## TlCaCrF6 (Imma)
r²SCAN+U results
net moment: 0.33 μB per atom

## ThMnPN (P4/nmm)
r²SCAN results
net moment: 0.00 μB per atom

## KLiPa2Se5 (I4/mcm)
r²SCAN+rVV10 results
net moment: 0.22 μB per atom

## Co2ZrGe4O12 (P4/nbm)
r²SCAN+U results
net moment: 0.00 μB per atom

## La4CoSn8 (Pmm2)
r²SCAN results
net moment: 0.00 μB per atom

## CeZn2 (Imma)
r²SCAN results
net moment: 0.00 μB per atom

## U6CN5 (C2/m)
r²SCAN results
net moment: 0.00 μB per atom

## CaNiSc4O8 (R3m)
r²SCAN+U results
net moment: 0.00 μB per atom

## Ce5AcN6 (C2/m)
r²SCAN results
net moment: 0.30 μB per atom

## ordered CoSb0.5As0.5 (Pmmn)
r²SCAN results
net moment: 0.00 μB per atom

## C26H24Cl2CoN4O8 (P-1)
r²SCAN+rVV10 results
net moment: 0.05 μB per atom

## Ce2CuS4 (P21/m)
r²SCAN results
net moment: 0.01 μB per atom